Calculated properties

crystal & case & method & remark & dissociation energy at 0 K [eV] \\
\hline
gas-phase dissociation GaMe2(NEt2)⁻ → GaMe(NEt2) + CH3⁻ & - & ωB97M-V//ωB97X-D3(BJ) & not checked against measurements; the ion is at best metastable & 3.00 \\
GaF$_2$Cl⁺ → F⁺ + GaFCl in the gas phase & - & ωB97M-V//ωB97X-D3(BJ) & not checked against measurements & 10.34 \\
gas-phase dissociation BH(OtBu)⁺ → B(OtBu) + H⁺ & - & ωB97M-V//ωB97X-D3(BJ) & not checked against measurements & 10.00 \\
NH$_3$ elimination from gaseous AlH(NH$_3$)⁺ yielding AlH⁺ & - & ωB97M-V//ωB97X-D3(BJ) & not checked against measurements & 2.09 \\
gas-phase elimination of an atomic chlorine anion from RuCl(CO)⁻ to leave Ru(CO) & - & ωB97M-V//ωB97X-D3(BJ) & not checked against measurements & 2.41 \\
gas-phase elimination of an atomic hydrogen anion from ZnHF⁻ to leave ZnF & - & ωB97M-V//ωB97X-D3(BJ) & not checked against measurements & 2.76 \\
gas-phase dissociation InMe(AsH3)⁺ → In(AsH3) + CH3⁺ & - & ωB97M-V//ωB97X-D3(BJ) & not checked against measurements & 5.16 \\
SH⁻ + Sn(SH) fragmentation channel of gas-phase Sn(SH)$_2$⁻ & - & ωB97M-V//ωB97X-D3(BJ) & not checked against measurements & 1.98 \\
gas-phase dissociation SiMe3(NEtMe)⁺ → SiMe2(NEtMe) + CH3⁺ & - & ωB97M-V//ωB97X-D3(BJ) & not checked against measurements & 6.24 \\
gas-phase dissociation SiHMe(OEt)⁻ → SiH(OEt)⁻ + CH3 & - & ωB97M-V//ωB97X-D3(BJ) & not checked against measurements & 3.00 \\
gas-phase dissociation WCl5(NCMe)⁺ → WCl5⁺ + MeCN & NCMe: acetonitrile & ωB97M-V//ωB97X-D3(BJ) & not checked against measurements; far from the other functionals & 1.61 \\
gas-phase dissociation In(iPr)2⁺ → In(iPr)⁺ + iPr & - & ωB97M-V//ωB97X-D3(BJ) & not checked against measurements & 1.82 \\